First-principles data

[HSE06-D3(BJ)//r2SCAN+rVV10] OH-terminated amorphous SiO2 (4.1 OH nm⁻²), etch step (*O)SiF3 + CH2F2(g) → *OCH2F + SiF4(g) (CH2F2 breaking the last Si-O back bond; once the site has reacted with 2 HF), Si site with initial Si-F bond lengths of 1.56, 1.57 and 1.57 Å and Si-O of 1.60 Å, cleavage of the 1.60 Å bond, 1.45 nm² surface cell (remark: not checked against measurements; one patch of a glass that a learned potential made; one site of one small amorphous model; the surface is metastable, as it has a lower form): adsorption energy ΔE_ads of the unreacted species (more negative = more strongly bound) = -0.28 eV, relative energy of the separated products (separated reactants = 0) = 0.17 eV, rxn energy (sep. reactants → sep. products, best site found) = -0.05 eV, ΔE_rxn from isolated reactants to adsorbed products (before desorption) = -0.15 eV
[RPBE//r2SCAN+rVV10] Si(100)-(2×1)-H with singly H-terminated dimer atoms, reaction Si-H* + MoCl5 → Si-MoCl4* + HCl (ligand exchange on a hydrogen-ended surface), 1.18 nm² slab cell (remark: not checked against measurements): E_ads of the unreacted molecule (negative = bound) = 0.55 eV, reaction energy after desorption of the gaseous product, relative to the separated reactants = 0.67 eV, energy of reaction from isolated reactants to adsorbed products, before any product desorbs = 0.88 eV, desorption energy E_des (gaseous product) = -0.22 eV